1. Mg5N3 (Cmcm): DFT-HSE06 computed band-gap energy 0.00 eV